DFT results

Formula  Functional  Remark  Adatom adsorption energy at the lower step edge, referenced to the isolated atom (negative if bound) [eV]
a single Zr adatom at an A step (with a square microfacet) of Ag(111)  r²SCAN+rVV10  this method missed its lab check on metal adatoms; the adatom is metastable, as it's lower once it enters or rearranges the surface; functionals disagree on its spin  -4.011
a single Ta adatom at a B step (with a triangular microfacet) of Os(0001)  RPBE  the same calculation in r2SCAN+rVV10 missed its lab check on metal adatoms  -7.850
isolated Cr adatom at a close-packed step edge of Au(100)  r²SCAN+rVV10  this method missed its lab check on metal adatoms  -3.274